Simulation summary

With PBEsol on HSE06 bands + SOC, we obtain for wurtzite magnesium sulphide an electron mobility averaged over all directions at room temperature of 188.8 cm² V⁻¹ s⁻¹, an electron mobility perpendicular to the c axis at room temperature of 203.8 cm² V⁻¹ s⁻¹, an electron mobility parallel to c at room temperature of 158.8 cm² V⁻¹ s⁻¹, a 300 K hole mobility μp, avg. over crystal directions of 16.37 cm² V⁻¹ s⁻¹, a hole mobility in the ab plane at room temperature of 8.093 cm² V⁻¹ s⁻¹ and a hole mobility along the c axis at room temperature of 32.93 cm² V⁻¹ s⁻¹.